According to r2SCAN+D3(BJ), In5N4 [R-3m] has a mass per unit volume of 8.347 g cm⁻³, a mean NN distance of 2.334 Å, an a-axis lattice constant of 3.306 Å, a c lattice constant of 39.73 Å and a mean distance between the In site and its first-shell neighbors of 2.335 Å.

At the BEEF-vdW level, HfB (hafnium boride) [Pnma, orthorhombic] (on the lattice of TiB) shows a N(E) within ~0.2 eV of EF of 0.493 states/eV per atom.